Computed values

Calculations on BeCd2O3 in Imm2 (-2.4% biaxial strain in the (001) plane, other dimensions held) with DFT-PBEsol (remark: without LO-TO splitting) yield a maximum zone-center phonon frequency (no LO-TO splitting) of 800 cm^-1. With DFT-HSE06, we obtain for CaYRh4 intermetallic in F-43m an average DOS within approximately ±0.4 eV of the Fermi level of 0.587 states/eV per atom and a maximum zone-centre phonon frequency ω_max of the modelled cell of 260.1 cm^-1. With DFT-r2SCAN, we obtain for NbCo3Al2 intermetallic in P4/mmm (at 20 GPa) an average DOS within approximately ±0.2 eV of the Fermi level of 0.412 states/eV per atom. With DFT-PBEsol, we obtain for tantalum titanium carbide (TaTiC2) in Pmmn an enthalpy of formation of -0.8 eV atom⁻¹. Calculations on Zr2VC2N in I4/mmm with DFT-PBEsol yield a calculated bandgap of 0.0 eV. Calculations on nickel antimonide (Ni3Sb) in I4/mmm with HISS (remark: doubtful: it relaxed to a cell whose proportions differ from the given one's by over 8%) yield a calculated bandgap of 0.0 eV. Calculations on ordered Rb0.75K0.25I in Cmmm (-1% biaxial strain in the (001) plane) with SCAN+rVV10 yield a mean atomic volume of 47 Å^3/atom. With DFT (LDA), we obtain for ZnAlBS4 in I-4 (remark: without LO-TO splitting) a maximum zone-center phonon frequency (no LO-TO splitting) of 674 cm^-1. Calculations on ordered Cs2ZnSn0.5Si0.5 in Amm2 with DFT-PBEsol yield a calculated bandgap of 0.5 eV. With DFT (LDA), we obtain for ordered Mg0.5Cd0.25Zn0.25O in P-4m2 (+3% biaxial strain in the (001) plane, other dimensions held) a calculated bandgap of 1.3 eV. Calculations on calcium palladium silicide (Ca2Pd2Si) in Immm with r2SCAN+SOC (remark: doubtful) yield an average DOS within approximately ±0.2 eV of the Fermi level of 0.454 states/eV per atom. Calculations on ordered Hg0.5Zn0.5Te in P-4m2 with DFT-HSE06 yield a calculated bandgap of 0.8 eV. With DFT-HSE06, we obtain for W2Mo intermetallic in Cmcm a softest optical mode frequency at q = 0 (negative if unstable) of 120.0 cm^-1. With WC, we obtain for Al5As3Bi2 in R3m (remark: doubtful: it includes the strain energy of another functional's geometry) an enthalpy of formation of -0.2 eV atom⁻¹. With DFT-PBEsol, we obtain for ScIn2N3 in P3m1 (-2% biaxial strain in the (0001) plane) a calculated bandgap of 0.7 eV. Calculations on iridium carbide (IrC2) in Immm with DFT (LDA) yield an enthalpy of formation of 1.0 eV atom⁻¹. Calculations on yttrium indium bismuth oxide (Y6InBiO2) in Fm-3m (-0.5% uniaxial strain along [110]) with PET-OMAD-S (machine-learned potential) yield a strain-induced change in total energy of 0.173 meV/atom and a uniaxial normal stress (compression negative) of -0.558 GPa. With PET-OMAD-S (machine-learned potential), we obtain for HgSnS in Pmn21 an enthalpy of formation of -0.3 eV atom⁻¹. Calculations on ordered Cs0.5Na0.5MgAs0.5P0.5 in Imm2 with DFT (LDA) yield a ΔH_mix relative to CsNaMg2P2 (P4mm) and CsNaMg2As2 (P4mm) of 1.383 meV/atom. With DFT-HSE06, we obtain for NbRu2Al in Fm-3m (+0.5% uniaxial strain along [111]) (remark: without LO-TO splitting) a maximum zone-center phonon frequency (no LO-TO splitting) of 313 cm^-1. Calculations on barium silver gold oxide (Ba2AgAuO4) in C2/m with DFT-HSE06 yield a calculated bandgap of 2.6 eV. Calculations on CdInAlSe3Te in P1 with DFT-r2SCAN yield a maximum first-shell Al–neighbour separation r_max of 2.630 angstrom. Calculations on AgCuSn2 in P4/mmm with r2SCAN+rVV10+SOC yield a mean atomic volume of 20 Å^3/atom. Calculations on In2Al4P5Sb in P3m1 with PBEsol+D3(BJ) yield a calculated bandgap of 0.3 eV.